{"formula": "MoH adsorbed on Mo(321)", "xc": "rev-vdW-DF2", "nearest-neighbour distance from adsorbate Mo to surface Mo [Å]": 2.38, "shortest adsorbate-to-substrate H–Mo bond distance [Å]": 1.96, "molybdenum–hydrogen bond length in the adsorbate [Å]": 2.09}